Simulation summary

crystal  case  functional  remark  result
atomic I adsorbed on Al/Sc-terminated Al3Sc(111) precovered with 13.8 Al per nm²  periodic surface cell of 1.16 square nanometres  r²SCAN+rVV10//rev-vdW-DF2  the same calculation in rev-vdW-DF2 missed its lab check on clean surfaces  surface binding energy of the adsorbate, E$_{b}$ (negative if bound) -2.71 eV; ΔΔE_ads vs. clean surface (positive = weaker binding) 0.38 eV
hexafluoroacetylacetone (enol) adsorbed on amorphous SiO2 with 4.1 OH per nm²  intact molecule, surface coverage 0.69 nm^-2  ωB97M-V//r²SCAN+rVV10  the same calculation in r2SCAN+rVV10 missed its lab check; one small patch, and a learned potential made the glass; the surface is metastable, as it has a lower form  adsorption energy, negative when adsorption is favourable -0.91 eV
MeOH adsorbed on a free monolayer of MoS2, with one top S in 16 missing  intact molecule, surface coverage 0.72 nm^-2  r²SCAN+rVV10  not checked against measurements  adsorption energy, negative when adsorption is favourable -0.32 eV
Si2Cl6 adsorbed on Si0.5Ge0.5(100)-(2×1), with one H on each dimer atom  coverage 0.82 per nm², intact  ωB97M-V//r²SCAN+rVV10  not checked against measurements; one random arrangement of the alloy  adsorption energy, negative when adsorption is favourable -0.66 eV